{"formula": "MgIrZnSi", "sg": "P-3m1", "xc": "DFT-r2SCAN", "plasma frequency [eV]": 5.40, "rms Fermi velocity [×10⁵ m/s]": 10.3, "resistivity times mean free path [×10⁻¹⁶ Ω m²]": 18.2, "lowest plasma frequency [eV]": 0.89, "highest plasma frequency [eV]": 6.58, "resistivity times mean free path along best axis [×10⁻¹⁶ Ω m²]": 12.2}
{"formula": "ordered Ti₂Te₂.₅S₀.₅", "sg": "C2/m", "xc": "DFT-r2SCAN", "plasma frequency [eV]": 2.24, "rms Fermi velocity [×10⁵ m/s]": 3.46, "resistivity times mean free path [×10⁻¹⁶ Ω m²]": 36.3, "lowest plasma frequency [eV]": 0.90, "highest plasma frequency [eV]": 3.59, "resistivity times mean free path along best axis [×10⁻¹⁶ Ω m²]": 14.8}
{"formula": "Sc₂ZrNbO", "sg": "P4/mmm", "xc": "DFT-r2SCAN", "plasma frequency [eV]": 4.01, "rms Fermi velocity [×10⁵ m/s]": 4.24, "resistivity times mean free path [×10⁻¹⁶ Ω m²]": 13.6, "lowest plasma frequency [eV]": 3.48, "highest plasma frequency [eV]": 4.26, "resistivity times mean free path along best axis [×10⁻¹⁶ Ω m²]": 12.5}
{"formula": "MnPt₂Zn", "sg": "I4/mmm", "xc": "DFT-r2SCAN", "plasma frequency [eV]": 3.85, "rms Fermi velocity [×10⁵ m/s]": 6.41, "resistivity times mean free path [×10⁻¹⁶ Ω m²]": 22.9, "lowest plasma frequency [eV]": 3.41, "highest plasma frequency [eV]": 4.61, "resistivity times mean free path along best axis [×10⁻¹⁶ Ω m²]": 16.9}
{"formula": "MnRuP", "sg": "P-62m", "xc": "DFT-r2SCAN", "plasma frequency [eV]": 3.03, "rms Fermi velocity [×10⁵ m/s]": 4.18, "resistivity times mean free path [×10⁻¹⁶ Ω m²]": 23.9, "lowest plasma frequency [eV]": 2.16, "highest plasma frequency [eV]": 4.26, "resistivity times mean free path along best axis [×10⁻¹⁶ Ω m²]": 12.1}
{"formula": "Ti₄GeN₃", "sg": "P6₃/mmc", "xc": "DFT-r2SCAN", "plasma frequency [eV]": 4.33, "rms Fermi velocity [×10⁵ m/s]": 4.26, "resistivity times mean free path [×10⁻¹⁶ Ω m²]": 12.0, "lowest plasma frequency [eV]": 4.17, "highest plasma frequency [eV]": 4.41, "resistivity times mean free path along best axis [×10⁻¹⁶ Ω m²]": 11.2}
{"formula": "NbNi6Ge", "sg": "P-6m2", "xc": "DFT-r2SCAN", "plasma frequency [eV]": 2.75, "rms Fermi velocity [×10⁵ m/s]": 3.12, "resistivity times mean free path [×10⁻¹⁶ Ω m²]": 20.9, "lowest plasma frequency [eV]": 2.02, "highest plasma frequency [eV]": 3.82, "resistivity times mean free path along best axis [×10⁻¹⁶ Ω m²]": 10.8}
{"formula": "Y₈CTe₃Se₃", "sg": "R-3m", "xc": "r²SCAN+rVV10", "plasma frequency [eV]": 2.46, "rms Fermi velocity [×10⁵ m/s]": 3.66, "resistivity times mean free path [×10⁻¹⁶ Ω m²]": 31.6, "lowest plasma frequency [eV]": 1.91, "highest plasma frequency [eV]": 2.69, "resistivity times mean free path along best axis [×10⁻¹⁶ Ω m²]": 26.6}
{"formula": "La3Rh2Ga9", "sg": "Immm", "xc": "DFT-r2SCAN", "plasma frequency [eV]": 2.67, "rms Fermi velocity [×10⁵ m/s]": 3.90, "resistivity times mean free path [×10⁻¹⁶ Ω m²]": 30.3, "lowest plasma frequency [eV]": 2.54, "highest plasma frequency [eV]": 2.90, "resistivity times mean free path along best axis [×10⁻¹⁶ Ω m²]": 26.7}
{"formula": "Mg5AgZn4", "sg": "P4/mmm", "xc": "DFT-r2SCAN", "plasma frequency [eV]": 7.46, "rms Fermi velocity [×10⁵ m/s]": 11.5, "resistivity times mean free path [×10⁻¹⁶ Ω m²]": 10.8, "lowest plasma frequency [eV]": 6.75, "highest plasma frequency [eV]": 7.79, "resistivity times mean free path along best axis [×10⁻¹⁶ Ω m²]": 9.96}
{"formula": "Mg₂Ag₄In₃", "sg": "R-3m", "xc": "DFT-r2SCAN", "plasma frequency [eV]": 6.20, "rms Fermi velocity [×10⁵ m/s]": 11.7, "resistivity times mean free path [×10⁻¹⁶ Ω m²]": 15.2, "lowest plasma frequency [eV]": 5.90, "highest plasma frequency [eV]": 6.35, "resistivity times mean free path along best axis [×10⁻¹⁶ Ω m²]": 14.5}
{"formula": "La₃Al", "sg": "Pm-3m", "xc": "DFT-r2SCAN", "plasma frequency [eV]": 4.11, "rms Fermi velocity [×10⁵ m/s]": 3.64, "resistivity times mean free path [×10⁻¹⁶ Ω m²]": 11.8}
{"formula": "MgRuP", "sg": "P4/nmm", "xc": "DFT-r2SCAN", "plasma frequency [eV]": 4.18, "rms Fermi velocity [×10⁵ m/s]": 4.46, "resistivity times mean free path [×10⁻¹⁶ Ω m²]": 13.8, "lowest plasma frequency [eV]": 2.35, "highest plasma frequency [eV]": 4.84, "resistivity times mean free path along best axis [×10⁻¹⁶ Ω m²]": 10.4}
{"formula": "Ti₄PS₅", "sg": "C2/m", "xc": "DFT-r2SCAN", "plasma frequency [eV]": 3.12, "rms Fermi velocity [×10⁵ m/s]": 3.55, "resistivity times mean free path [×10⁻¹⁶ Ω m²]": 19.0, "lowest plasma frequency [eV]": 1.83, "highest plasma frequency [eV]": 4.13, "resistivity times mean free path along best axis [×10⁻¹⁶ Ω m²]": 11.5}
{"formula": "Ag₄Au₂Bi₃", "sg": "C2/m", "xc": "DFT-r2SCAN", "plasma frequency [eV]": 4.80, "rms Fermi velocity [×10⁵ m/s]": 7.24, "resistivity times mean free path [×10⁻¹⁶ Ω m²]": 16.6, "lowest plasma frequency [eV]": 4.25, "highest plasma frequency [eV]": 5.28, "resistivity times mean free path along best axis [×10⁻¹⁶ Ω m²]": 13.9}
{"formula": "D022 VPd₃", "sg": "I4/mmm", "xc": "DFT-r2SCAN", "plasma frequency [eV]": 4.20, "rms Fermi velocity [×10⁵ m/s]": 3.68, "resistivity times mean free path [×10⁻¹⁶ Ω m²]": 10.9, "lowest plasma frequency [eV]": 2.82, "highest plasma frequency [eV]": 4.74, "resistivity times mean free path along best axis [×10⁻¹⁶ Ω m²]": 8.62}
{"formula": "HfFe₂Al₅", "sg": "I4/mmm", "xc": "DFT-r2SCAN", "plasma frequency [eV]": 3.54, "rms Fermi velocity [×10⁵ m/s]": 3.76, "resistivity times mean free path [×10⁻¹⁶ Ω m²]": 19.8, "lowest plasma frequency [eV]": 2.50, "highest plasma frequency [eV]": 3.96, "resistivity times mean free path along best axis [×10⁻¹⁶ Ω m²]": 16.6}
{"formula": "AuRhTe₂", "sg": "R-3m", "xc": "r²SCAN+rVV10", "plasma frequency [eV]": 1.40, "rms Fermi velocity [×10⁵ m/s]": 3.58, "resistivity times mean free path [×10⁻¹⁶ Ω m²]": 92.5, "lowest plasma frequency [eV]": 1.29, "highest plasma frequency [eV]": 1.60, "resistivity times mean free path along best axis [×10⁻¹⁶ Ω m²]": 75.2}
{"formula": "La₃Y₄Ag", "sg": "P4/mmm", "xc": "DFT-r2SCAN", "plasma frequency [eV]": 2.99, "rms Fermi velocity [×10⁵ m/s]": 3.91, "resistivity times mean free path [×10⁻¹⁶ Ω m²]": 22.1, "lowest plasma frequency [eV]": 1.21, "highest plasma frequency [eV]": 3.55, "resistivity times mean free path along best axis [×10⁻¹⁶ Ω m²]": 15.7}
{"formula": "Sr₃Cu₈Sn₄", "sg": "P6₃mc", "xc": "DFT-r2SCAN", "plasma frequency [eV]": 2.06, "rms Fermi velocity [×10⁵ m/s]": 3.02, "resistivity times mean free path [×10⁻¹⁶ Ω m²]": 38.9, "lowest plasma frequency [eV]": 1.89, "highest plasma frequency [eV]": 2.13, "resistivity times mean free path along best axis [×10⁻¹⁶ Ω m²]": 37.5}
{"formula": "SrPt2Ga", "sg": "R-3m", "xc": "DFT-r2SCAN", "plasma frequency [eV]": 4.18, "rms Fermi velocity [×10⁵ m/s]": 5.73, "resistivity times mean free path [×10⁻¹⁶ Ω m²]": 17.7, "lowest plasma frequency [eV]": 3.14, "highest plasma frequency [eV]": 5.72, "resistivity times mean free path along best axis [×10⁻¹⁶ Ω m²]": 10.1}
{"formula": "Pt2Cu9Au", "sg": "P4/mmm", "xc": "DFT-r2SCAN", "plasma frequency [eV]": 6.20, "rms Fermi velocity [×10⁵ m/s]": 8.37, "resistivity times mean free path [×10⁻¹⁶ Ω m²]": 11.3, "lowest plasma frequency [eV]": 6.11, "highest plasma frequency [eV]": 6.25, "resistivity times mean free path along best axis [×10⁻¹⁶ Ω m²]": 11.1}
{"formula": "AgCuZnGeTe4", "sg": "I-4", "xc": "r²SCAN+rVV10", "plasma frequency [eV]": 0.53, "rms Fermi velocity [×10⁵ m/s]": 2.86, "resistivity times mean free path [×10⁻¹⁶ Ω m²]": 535, "lowest plasma frequency [eV]": 0.51, "highest plasma frequency [eV]": 0.54, "resistivity times mean free path along best axis [×10⁻¹⁶ Ω m²]": 531}
{"formula": "Sc2MgRh4In", "sg": "P4/mmm", "xc": "DFT-r2SCAN", "plasma frequency [eV]": 4.32, "rms Fermi velocity [×10⁵ m/s]": 6.02, "resistivity times mean free path [×10⁻¹⁶ Ω m²]": 16.8, "lowest plasma frequency [eV]": 4.31, "highest plasma frequency [eV]": 4.35, "resistivity times mean free path along best axis [×10⁻¹⁶ Ω m²]": 16.6}
{"formula": "BiSb₂", "sg": "Cm", "xc": "r²SCAN+rVV10", "plasma frequency [eV]": 1.00, "rms Fermi velocity [×10⁵ m/s]": 5.20, "resistivity times mean free path [×10⁻¹⁶ Ω m²]": 271, "lowest plasma frequency [eV]": 0.88, "highest plasma frequency [eV]": 1.15, "resistivity times mean free path along best axis [×10⁻¹⁶ Ω m²]": 204}
{"formula": "Nb₂NiSe₄S₂", "sg": "C2/m", "xc": "r²SCAN+rVV10", "plasma frequency [eV]": 1.95, "rms Fermi velocity [×10⁵ m/s]": 3.86, "resistivity times mean free path [×10⁻¹⁶ Ω m²]": 52.8, "lowest plasma frequency [eV]": 0.32, "highest plasma frequency [eV]": 3.16, "resistivity times mean free path along best axis [×10⁻¹⁶ Ω m²]": 21.0}
{"formula": "Ho₂Ni₂Al", "sg": "Immm", "xc": "DFT-r2SCAN", "plasma frequency [eV]": 3.94, "rms Fermi velocity [×10⁵ m/s]": 4.45, "resistivity times mean free path [×10⁻¹⁶ Ω m²]": 15.0, "lowest plasma frequency [eV]": 2.71, "highest plasma frequency [eV]": 5.00, "resistivity times mean free path along best axis [×10⁻¹⁶ Ω m²]": 10.7}
{"formula": "TiPt₂Cu", "sg": "I4/mmm", "xc": "DFT-r2SCAN", "plasma frequency [eV]": 4.84, "rms Fermi velocity [×10⁵ m/s]": 5.45, "resistivity times mean free path [×10⁻¹⁶ Ω m²]": 12.2, "lowest plasma frequency [eV]": 3.98, "highest plasma frequency [eV]": 6.21, "resistivity times mean free path along best axis [×10⁻¹⁶ Ω m²]": 7.31}
{"formula": "Y₆C₂I₇", "sg": "C2/m", "xc": "r²SCAN+rVV10", "plasma frequency [eV]": 1.39, "rms Fermi velocity [×10⁵ m/s]": 2.78, "resistivity times mean free path [×10⁻¹⁶ Ω m²]": 79.8, "lowest plasma frequency [eV]": 0.41, "highest plasma frequency [eV]": 2.33, "resistivity times mean free path along best axis [×10⁻¹⁶ Ω m²]": 29.7}
{"formula": "Sc13Ga2", "sg": "P-1", "xc": "DFT-r2SCAN", "plasma frequency [eV]": 0.99, "rms Fermi velocity [×10⁵ m/s]": 0.96, "resistivity times mean free path [×10⁻¹⁶ Ω m²]": 53.0, "lowest plasma frequency [eV]": 0.92, "highest plasma frequency [eV]": 1.11, "resistivity times mean free path along best axis [×10⁻¹⁶ Ω m²]": 45.0}
{"formula": "Cr₂RhIr", "sg": "Pmm2", "xc": "DFT-r2SCAN", "plasma frequency [eV]": 3.97, "rms Fermi velocity [×10⁵ m/s]": 3.39, "resistivity times mean free path [×10⁻¹⁶ Ω m²]": 11.6, "lowest plasma frequency [eV]": 2.93, "highest plasma frequency [eV]": 4.45, "resistivity times mean free path along best axis [×10⁻¹⁶ Ω m²]": 9.63}
{"formula": "HfTaGa", "sg": "Ima2", "xc": "DFT-r2SCAN", "plasma frequency [eV]": 3.08, "rms Fermi velocity [×10⁵ m/s]": 4.46, "resistivity times mean free path [×10⁻¹⁶ Ω m²]": 24.5, "lowest plasma frequency [eV]": 2.62, "highest plasma frequency [eV]": 3.82, "resistivity times mean free path along best axis [×10⁻¹⁶ Ω m²]": 16.0}